First-principles data

TaTi$_{2}$SnS$_{8}$ in P2/m, monoclinic | rev-vdW-DF2 | density of states within about 0.4 eV of the Fermi level: 0.353 states/eV per atom